DFT results

* α-cristobalite SiO$_{2}$(101) (Si-H coverage 4.9 nm⁻²), reaction Si-H* + Mo(PhEt)2 → Si-Mo(PhEt)(PhEt·H)* (Mo(PhEt)2 = bis(ethylbenzene)molybdenum), 1.63 nm² surface unit cell: rev-vdW-DF2//r2SCAN+rVV10 (remark: not checked against measurements; the path runs on past a lower product) adsorbed-product state energy with respect to the isolated reactants 0.86 eV